{"formula": "MgZnNI", "sg": "Pnma", "xc": "r2SCAN", "n(Zn 3d) per atom summed over filled states": 9.9, "zinc 3d band centre (filled states only, valence band top at zero) [eV]": -5.47, "n(N 2p) per atom summed over filled states": 4.9, "nitrogen 2p band centre (filled states only, valence band top at zero) [eV]": -1.44, "n(I 5p) per atom summed over filled states": 5.7, "iodine 5p band centre (filled states only, valence band top at zero) [eV]": -1.77}